Calculated properties

| crystal | space group | system | functional | remark | result |
|---|---|---|---|---|---|
| clean GaN(10-10) | - | surface Ga atom (bonded to 3 N, and to Cl of the adsorbate; 0.2 Å below the adsorbate-free surface's top heavy atom; one of 2 alike) beside reacted SiHCl3 (split into Cl2HSi (on Ga and N) and Cl (on Ga)), coverage 1.01 per nm² | HSE06 ΔSCF on r2SCAN+rVV10 geometries | its lab check passed, but had no case like this; other products may be lower | Ga 2p3/2 core-level shift with respect to the substrate line 0.49 eV |
| loss of one H atom from adsorbed H₂O to the Mo(321) surface, leaving OH* and H*, at a chlorine precoverage of 7.2 atoms per nm² | - | 1.11 nm² cell | rev-vdW-DF2 | this method missed its lab check on clean surfaces' barriers; any barrier to entering the layer is left out | apparent activation barrier, referenced to the gas-phase reactant -0.40 eV |
| am-InGaZnO₄ | - | O atom (bonded to 1 In, 1 Ga and 2 Zn; 3.12 Å from the defect) at an O vacancy (charge +2; the missing O was bonded to 1 In and 2 Zn; nearest metals Zn at 2.0 Å, In at 2.2 Å, Zn at 2.4 Å, Ga at 2.7 Å and Ga at 2.7 Å) | DFT (r2SCAN) | such values missed their lab check; a learned potential made the glass | nuclear quadrupole coupling constant C_Q of ¹⁷O -2.37 MHz; asymmetry parameter η of the electric field gradient tensor 0.37 |
| elementary step SiH₃N(CH₃)₂* → SiH₂N(CH₃)₂* + H* on the Si termination of tetragonal MoSi₂(112) at 8.1 nm⁻² Cl precoverage | - | 1.24 nm² cell | r2SCAN+rVV10//rev-vdW-DF2 | the same calculation in rev-vdW-DF2 missed its lab check on clean surfaces' barriers; the layer has a lower arrangement that the search missed; the saddle has no imaginary mode on a rigid slab; the surface itself rearranges; may include a further rebuilding of the surface; it binds differently on the clean surface | transition-state energy relative to that on the clean surface, both referenced to the gas phase 2.02 eV |
| additional Ni atom in organosilicate glass (SiCOH) containing one CH3 group for every three Si | - | mean over cells' lowest sites | PBEsol on r2SCAN geometries | not checked against measurements; the glass is a bond-switching model | E(2+/+) - E_VBM 0.47 eV; E(+/0) - E_VBM 2.54 eV; E(0/−) - E_VBM 5.18 eV |
| amorphous In-Ga-Zn-O (In:Ga:Zn = 1:2:1) | - | In atom (neighbours O at 2.12, 2.12, 2.15 and 2.23 Å; H at 2.29 Å; nearest metal Ga at 3.10 Å; 2.07 Å from the defect) with the most spin in its sphere at an O vacancy holding one H (charge 0; as H on metal; the missing O was bonded to 2 In and 1 Ga; nearest metals Ga at 2.0 Å, In at 2.1 Å, In at 2.2 Å, In at 3.2 Å and Zn at 3.3 Å) | HSE06 on r2SCAN geometries | not checked against measurements; a learned potential made the glass; it may ionize in a larger cell; this method's Ga and In couplings were 30 to 70% too small in two measured radicals; the isotropic part lacks core polarization; this form is never the stable one in HSE06 | ¹¹⁵In isotropic hyperfine coupling constant 3993 MHz; ¹¹⁵In hyperfine interaction along the principal axis of weakest coupling 3933 MHz; ¹¹⁵In hyperfine coupling tensor principal component (intermediate in magnitude) 3938 MHz; A_max(¹¹⁵In) (hyperfine principal value of largest magnitude) 4107 MHz |
| 4H-silicon carbide | - | Mg_Si–Si_C, 4H polytype, charge -1, C3v symmetry, local vibrational mode: the 3rd highest of 4, 2-fold degenerate, in a phonon gap | HSE06 at r2SCAN's lattice | its lab check passed, but had no case like this | wave number within the harmonic approximation 684 cm-1 |
| gas-phase dissociation SeMe(NEt2) → SeMe + NEt2 | - | - | B2GP-PLYP-D3(BJ)//ωB97X-D3(BJ) | not checked against measurements | bond dissociation energy D_0 1.99 eV |
| hafnium carbide | Fm-3m | Fe impurity, rich limits set by the pure elements or spontaneous vacancies, ignoring other compounds | optB86b-vdW on r2SCAN geometries | the same calculation in r2SCAN missed its lab check; this route is in doubt | Hf-rich equilibrium activation enthalpy of diffusion via V_Hf, with its most stable site as the zero of energy 11.22 eV; activation energy for Hf-vacancy-mediated diffusion at equilibrium under C-rich conditions, referenced to the most stable site 9.80 eV |
| amorphous In-Ga-Zn-O (In:Ga:Zn = 2:1:3) | - | Zn atom (bonded to 5 O; to 4 O without the defect; 3.76 Å from the defect) at an O vacancy (charge +2; the missing O was bonded to 2 In and 2 Zn; nearest metals Zn at 1.8 Å, In at 2.6 Å, Zn at 2.6 Å, In at 2.7 Å and In at 3.4 Å) | LAK on r2SCAN geometries | such values missed their lab check; a learned potential made the glass; includes a lasting rearrangement of the glass | ⁶⁷Zn NQCC (C_Q) -13.3 MHz |
| gas-phase oxidative addition MoHCp(CO)2 + CH3OH → MoH2(CH3O)Cp(CO)2 | - | - | PBE0-D3(BJ)//ωB97X-D3(BJ) | the same calculation in ωB97M-V missed its lab check on activation energies | enthalpy of the singlet transition state relative to the separated reactants at 298 K 8.3 kJ mol⁻¹ |
| hydrolysis of the Si–N bond in the silicon nitride cluster model SiF₃-NHSiH₃ by water in aqueous solution | - | 4 further explicit waters, in pure water, associative path | ωB97M-V/C-PCM//B3LYP-D4 | this method missed its lab check; rough, as its top isn't a saddle; ωB97M-V's Si-N barriers are far below those from measured etch rates | largest free energy barrier at 25 °C measured from the reactants or any preceding minimum 31.0 kJ mol⁻¹; common logarithm of the transition-state theory (TST) rate per bond per second in pure water at 25 °C 7.4 |